Crystal & Case & Functional & new Si–H bond length in the product [Å] \\
\hline
Si(111) capped by a monolayer of H, one on each topmost Si & etch step (*Si)3SiH + H(g) → (*Si)2SiH2 + *Si• (H• breaking the Si-Si back bond), 1.15 nm² cell & r2SCAN+rVV10 & 1.51 \\